DFT results

Calculations on LaYBi2 in No. 166 (under biaxial strain of +1% in the (10-10) plane, other dimensions fixed) with HSE06 yield a mean density of states in a window of roughly ±0.2 eV centred on EF of 0.094 states/eV per atom, an E(ε) − E(0) of 2.662 meV/atom and an average in-plane stress (tensile positive) of 1.239 GPa.
With TM, we obtain for PdB in P4/nmm (remark: doubtful: the k-mesh, or the interpolation on it, may be too coarse) a mean density of states in a window of roughly ±0.2 eV centred on EF of 0.270 states/eV per atom and a ⟨vF⟩ of 4.566 10⁵ m/s.
Calculations on ScRhNiCd in F-43m with HSEsol yield a mean density of states in a window of roughly ±0.2 eV centred on EF of 0.469 states/eV per atom and a ⟨vF⟩ of 3.996 10⁵ m/s.
Calculations on Os3As2 in No. 164 (sheared by +1.5% between the [0001] and [11-20] axes) with HSE06 yield a mean density of states in a window of roughly ±0.2 eV centred on EF of 0.464 states/eV per atom, an E(ε) − E(0) of 1.039 meV/atom and a shear stress τ of 1.666 GPa.